r2SCAN+rVV10 gives zinc blende GaN with Mg on 37.5% of the cation sites and W on 12.5% of the cation sites (stress-free, one quasi-random Ga24Mg18W6N48 cell) an effective coordination number of Ga of 3.7, a mean bond length of Ga of 1.940 Å, an effective coordination number of Mg of 3.8, a mean bond length of Mg of 2.059 Å, an effective coordination number of W of 3.9 and a mean bond length of W of 1.867 Å.